Computed values

At the DFT-PBE level, tetragonal YMnGa3 intermetallic (#123) shows a magnetization M of 0.15 μB per atom. At the DFT-HSE06 level, monoclinic Y2ScInN4 (yttrium scandium indium nitride) (#12) shows a computed bandgap energy of 2.00 eV. According to DFT-PBEsol, VW3Ge4Si4 (Imm2) has a volume per atom of 14.0 Å^3/atom. At the PET-OMat-S (machine-learned potential) level, monoclinic Cd3SSe3Zn (#6) (+0.8% biaxial strain in the (001) plane) shows a volume per atom of 27.5 Å^3/atom. According to DFT-PBEsol, RuRhAl2 (Pm) has a D(E) averaged from about 0.4 eV below to about 0.4 eV above EF of 0.346 states/eV per atom and a ΔE relative to P2/m of -3.58 meV per atom. At the DFT-r2SCAN level, monoclinic NbMoPt2 intermetallic (#6) (+2% biaxial strain in the (001) plane) shows a D(E) averaged from about 0.2 eV below to about 0.2 eV above EF of 0.833 states/eV per atom, an energy relative to the unstrained structure of 14.41 meV per atom and an average in-plane stress (σxx + σyy)/2 (tensile > 0) of 7.377 GPa. At the DFT-HSE06 level, tetragonal TiZr3O8 (titanium zirconium oxide) (#139) (on the lattice of HfZr3O8) shows a computed direct band gap of 3.189 eV. At the DFT-PBEsol level, a sheet of NiO8Cl2 (+0.5% biaxial strain in its plane) shows a maximum local spin moment of 1.605 Bohr magnetons, an energy relative to the unstrained structure of -0.106 meV per atom and an average in-plane stress σ2D (+ tensile, − compressive) of 0.254 N/m. According to HSE06@PBE, orthorhombic Ge2O8SiSn (#71) has a computed bandgap energy of 3.66 eV. At the PBE+D3(BJ) level, rhombohedral Al2SSe (#160) (remark: without LO-TO splitting) shows a top zone-centre optical mode of 477 cm^-1. According to DFT-PBEsol, orthorhombic Co2PtPd intermetallic (#47) has a magnetization M of 1.12 μB per atom. At the rev-vdW-DF2 level, Pb8SSe7 (Pmmm) (remark: doubtful) shows a me* of 0.13 m_0.